single-layer WSe$_{2}$ in contact with CoSi$_{2}$(111)
functional: r2SCAN+rVV10 with HSE06 band edges
remark: this method failed a lab check: a barrier's change between two contacts, against spectra
electron barrier height: 1.46 eV
hole barrier height: 0.285 eV

Co(0001) on CaWO4(001) (scheelite structure)
functional: r2SCAN+rVV10 with HSE06 band edges
electron barrier height: 1.38 eV

Re(10-10) (P6$_{3}$/mmc)/Sr$_{3}$Ti$_{2}$O$_{7}$(001) (I4/mmm) interface
functional: r2SCAN+rVV10 with HSE06 band edges
remark: this method failed a lab check: a barrier's change between two metals on one substrate
electron barrier height: 0.138 eV
hole barrier height: 3.31 eV

Au(111) on top of La$_{2}$SiO$_{5}$(−101)
functional: r2SCAN+rVV10 with HSE06 band edges
electron barrier height: 3.56 eV

ScPt$_{3}$(111) (Pm-3m)/LiO(0001) (P6$_{3}$/mmc) interface
functional: r2SCAN+rVV10 with HSE06 band edges
remark: this method failed a lab check: a barrier's change between two metals on one substrate
electron barrier height: 3.23 eV
hole barrier height: 1.13 eV

CuAl$_{2}$(110) (I4/mcm)/YN(100) (Fm-3m) interface
functional: r2SCAN+rVV10 with HSE06 band edges
remark: this method failed a lab check: a barrier's change between two metals on one substrate
electron barrier height: -0.383 eV
hole barrier height: 1.45 eV

single-layer PdSe$_{2}$ in contact with Zn(0001)
functional: r2SCAN+rVV10 with HSE06 band edges
remark: this method failed a lab check: a barrier's change between two contacts, against spectra
electron barrier height: 0.756 eV
hole barrier height: 1.49 eV

W$_{5}$Si$_{3}$(101) (I4/mcm)/CaMg$_{2}$Sb$_{2}$(0001) (P-3m1) interface
functional: r2SCAN+rVV10 with HSE06 band edges
remark: this method failed a lab check: a barrier's change between two metals on one substrate
electron barrier height: 0.460 eV
hole barrier height: 0.714 eV

single-layer GaTe in contact with HfTe$_{2}$
functional: r2SCAN+rVV10 with HSE06 band edges
remark: this method failed a lab check: a barrier's change between two contacts, against spectra
electron barrier height: 1.27 eV
hole barrier height: 0.854 eV

ZrSi$_{2}$(010) (Cmcm)/SiO$_{2}$(001) (P4$_{3}$2$_{1}$2) interface
functional: r2SCAN+rVV10 with HSE06 band edges
remark: this method failed a lab check: a barrier's change between two metals on one substrate
electron barrier height: 3.50 eV
hole barrier height: 4.09 eV

Ni$_{2}$Si(001) (Pnma)/Ca$_{4}$Bi$_{2}$O(001) (I4/mmm) interface
functional: r2SCAN+rVV10 with HSE06 band edges
remark: this method failed a lab check: a barrier's change between two metals on one substrate
electron barrier height: 1.07 eV
hole barrier height: -0.143 eV

AgMg(110) on top of La$_{2}$O$_{3}$(0001)
functional: r2SCAN+rVV10 with HSE06 band edges
electron barrier height: 1.59 eV

Ru(0001) (P6$_{3}$/mmc)/ZnSnAs$_{2}$(110) (I-42d) interface
functional: r2SCAN+rVV10 with HSE06 band edges
remark: this method failed a lab check: a barrier's change between two metals on one substrate
electron barrier height: 0.0188 eV
hole barrier height: 0.625 eV

Cu(110) (Fm-3m)/La$_{2}$Zr$_{2}$O$_{7}$(110) (Fd-3m) interface, coincidence cell 2
functional: r2SCAN+rVV10 with HSE06 band edges
remark: this method failed a lab check: a barrier's change between two metals on one substrate
electron barrier height: 1.89 eV
hole barrier height: 3.65 eV

P-62m TaN(10-11) on P42/nmc HfO2(100)
functional: r2SCAN+rVV10 with HSE06 band edges
remark: this method failed a lab check: a barrier's change between two metals on one substrate
electron barrier height: 1.95 eV
hole barrier height: 4.35 eV

YPt$_{2}$(100) (Fd-3m)/BaO(100) (Fm-3m) interface
functional: r2SCAN+rVV10 with HSE06 band edges
remark: this method failed a lab check: a barrier's change between two metals on one substrate
electron barrier height: 0.233 eV
hole barrier height: 2.99 eV

Al(111) (Fm-3m)/FeSi$_{2}$(110) (Cmce) interface
functional: r2SCAN+rVV10 with HSE06 band edges
remark: this method failed a lab check: a barrier's change between two metals on one substrate
electron barrier height: 0.965 eV
hole barrier height: 0.658 eV

Ho(10-10) (P6$_{3}$/mmc)/SrO(100) (Fm-3m) interface
functional: r2SCAN+rVV10 with HSE06 band edges
remark: this method failed a lab check: a barrier's change between two metals on one substrate; 4f levels left out
electron barrier height: 0.250 eV
hole barrier height: 4.52 eV

single-layer GeS in contact with Ti$_{2}$CCl$_{2}$
functional: r2SCAN+rVV10 with HSE06 band edges
remark: this method failed a lab check: a barrier's change between two contacts, against spectra
electron barrier height: 1.56 eV
hole barrier height: 0.839 eV

Au(111) (Fm-3m)/HfS$_{2}$(0001) (P-3m1) interface
functional: r2SCAN+rVV10 with HSE06 band edges
remark: this method failed a lab check: a barrier's change between two metals on one substrate
electron barrier height: 0.272 eV
hole barrier height: 1.57 eV

Fm-3m NbN(100) on Imma Zn2SnO4(001) [spinel (100)]
functional: r2SCAN+rVV10 with HSE06 band edges
remark: this method failed a lab check: a barrier's change between two metals on one substrate
electron barrier height: -0.307 eV
hole barrier height: 3.12 eV

HfTe$_{5}$(010) (Cmcm)/Bi$_{4}$O$_{7}$(100) (P-1) interface, coincidence cell 2
functional: r2SCAN+rVV10 with HSE06 band edges
remark: this method failed a lab check: a barrier's change between two metals on one substrate
electron barrier height: 1.22 eV
hole barrier height: 0.874 eV

Ag on CdSe(000-1)
functional: r2SCAN with HSE06 band edges
remark: this method failed a lab check: a barrier's change between two contacts on one III–V crystal; this method failed a lab check: a barrier's change between two nitrides or other such compounds on Si or Ge
electron barrier height: -0.169 eV
hole barrier height: 1.58 eV
experiment: Ag on CdSe: Schottky barrier for electrons 0.43 eV (300 K, n-type, highest reported value)

Cu(111) (Fm-3m)/In$_{6}$S$_{7}$(001) (P2$_{1}$/m) interface
functional: r2SCAN+rVV10 with HSE06 band edges
remark: this method failed a lab check: a barrier's change between two metals on one substrate
electron barrier height: 0.0314 eV
hole barrier height: 0.674 eV

Fm-3m Cu(100) on Pnnm CaBr2(100), fit 4
functional: r2SCAN+rVV10 with HSE06 band edges
remark: this method failed a lab check: a barrier's change between two metals on one substrate
electron barrier height: 2.74 eV
hole barrier height: 3.15 eV

FePt(100) (P4/mmm)/BN(0001) (P6$_{3}$/mmc) interface
functional: r2SCAN+rVV10 with HSE06 band edges
remark: this method failed a lab check: a barrier's change between two metals on one substrate
electron barrier height: 2.18 eV
hole barrier height: 3.34 eV

Au(111) on GeO2(0001) (quartz structure)
functional: r2SCAN+rVV10 with HSE06 band edges
electron barrier height: 0.716 eV

PtGe$_{2}$(101) (Pnnm)/BN(0001) (P6$_{3}$/mmc) interface
functional: r2SCAN+rVV10 with HSE06 band edges
remark: this method failed a lab check: a barrier's change between two metals on one substrate
electron barrier height: 3.04 eV
hole barrier height: 2.48 eV

single-layer PdS$_{2}$ in contact with Ta$_{2}$Se
functional: r2SCAN+rVV10 with HSE06 band edges
remark: this method failed a lab check: a barrier's change between two contacts, against spectra
electron barrier height: 0.391 eV
hole barrier height: 1.85 eV

Cr3Si on GaP(001)
functional: r2SCAN with HSE06 band edges
remark: this method failed a lab check: a barrier's change between two contacts on one III–V crystal; this method failed a lab check: a barrier's change between two nitrides or other such compounds on Si or Ge
electron barrier height: 1.17 eV
hole barrier height: 1.06 eV

ThN(111) (Fm-3m)/InGaZnO$_{4}$(11-20) (R3m) interface
functional: r2SCAN+rVV10 with HSE06 band edges
remark: this method failed a lab check: a barrier's change between two metals on one substrate
electron barrier height: -0.162 eV
hole barrier height: 3.15 eV

Pt(100) (Fm-3m)/CuRhO$_{2}$(01-12) (R-3m) interface
functional: r2SCAN+rVV10 with HSE06 band edges
remark: this method failed a lab check: a barrier's change between two metals on one substrate
electron barrier height: 1.29 eV
hole barrier height: 0.997 eV